First-principles data

Calculations on scandium indium gallium nitride (ScIn2Ga2N5) (R3m, #160) with MACE-MPA-0 (machine-learned potential) yield an energy of formation of -0.4 eV per atom.
With SCAN, we obtain for V2Re (P-3m1) (remark: doubtful: it includes the strain energy of another functional's geometry) an energy of formation of -0.4 eV per atom.
Calculations on Cu2SiS3 (Imm2) with PET-OMAD-S (machine-learned potential) yield an energy of formation of -0.5 eV per atom.
Calculations on AgSbSn (Pmc2_1, #26) with TM (remark: doubtful: it includes the strain energy of another functional's geometry) yield an energy of formation of 0.0 eV per atom.
Calculations on HfNi4Ga intermetallic (Cmmm, #65) with SevenNet-0 (machine-learned potential) yield an energy of formation of -0.4 eV per atom.
Calculations on TiRh3 intermetallic (P6_3/mmc, #194) with PBEsol yield an energy of formation of -0.6 eV per atom.
Calculations on aluminum hafnium nitride (AlHf4N4) (I4/m, #87) with HSE06 yield an energy of formation of -1.3 eV per atom.
Calculations on AsBaGeRu2 (I4mm, #107) with optB86b-vdW yield an energy of formation of -0.6 eV per atom.
Calculations on BiKSeTe (R3m, #160) with HSE06 yield an energy of formation of -0.8 eV per atom.
With PBEsol, we obtain for GeSi2Ta2V (Cmmm, #65) an energy of formation of -0.2 eV per atom.
Calculations on Fr4ClBr3 (Pm-3m) with optB88-vdW yield an energy of formation of -2.0 eV per atom.
Calculations on orthorhombic S2Si with r2SCAN+D4 yield an energy of formation of -0.8 eV per atom. As measured, it has a formation enthalpy of -250.6 kJ/mol, or -0.8658 eV/atom (298 K).
Calculations on Mo2Co3Pt intermetallic (P-6m2, #187) with r2SCAN yield an energy of formation of 0.2 eV per atom.
Calculations on magnesium palladium arsenide (MgPd2As) (Fm-3m, #225) with r2SCAN yield an energy of formation of -0.5 eV per atom.
Calculations on Pb5S4Te (I-4m2) with HSE06 yield an energy of formation of -0.3 eV per atom.
Calculations on B3BiP2 (P3m1, #156) with LDA (remark: doubtful: it includes the strain energy of another functional's geometry) yield an energy of formation of 0.2 eV per atom.
Calculations on PbSSe4Zn4 (I-4m2, #119) with PET-OMAD-S+D3(BJ) (machine-learned potential) yield an energy of formation of -0.5 eV per atom.
Calculations on Br2HK (C2/c, #15) with PBEsol yield an energy of formation of -1.1 eV per atom.
With PBEsol, we obtain for Nb6C3N2 (C2/m) an energy of formation of -0.9 eV per atom.
Calculations on yttrium gallium aluminum nitride (Y2Ga2AlN5) (R3m, #160) with HSE06 yield an energy of formation of -0.9 eV per atom.
Calculations on ZrNiAuAl intermetallic (P-3m1, #164) with BEEF-vdW yield an energy of formation of -0.5 eV per atom.
With HSE06+D3(BJ), we obtain for niobium titanium selenide (NbTi2Se6) (R-3, #148) an energy of formation of -1.1 eV per atom.
Calculations on La2ZnIn3 intermetallic (Cm, #8) with HSE06 (remark: doubtful: it includes the strain energy of another functional's geometry) yield an energy of formation of -0.6 eV per atom.
With r2SCAN, we obtain for ErFO (P4/nmm, #129) an energy of formation of -3.8 eV per atom.
Calculations on indium gallium aluminum antimonide (In3GaAl2Sb6) (Pmm2, #25) with LDA yield an energy of formation of -0.1 eV per atom.
Calculations on InAl3N3Sb (P3m1) with RPA@r2SCAN yield an energy of formation of -1.0 eV per atom.
With PBEsol, we obtain for InGaNSb (R3m) an energy of formation of 0.1 eV per atom.
With HSE06, we obtain for Zr8TaW (P-1) an energy of formation of 0.1 eV per atom.
Calculations on Ag3Al2AuLa2Mg2 (C2, #5) with SevenNet-0 (machine-learned potential) yield an energy of formation of -0.4 eV per atom.
Calculations on lutetium indium tin oxide (Lu2InSn3O6) (C2/m, #12) with MACE-MPA-0 (machine-learned potential) yield an energy of formation of -2.2 eV per atom.
With r2SCAN, we obtain for Li2SnSSe2 (Imm2) an energy of formation of -1.0 eV per atom.
Calculations on Ti2V3Ni intermetallic (R-3m, #166) with r2SCAN+rVV10 yield an energy of formation of -0.1 eV per atom.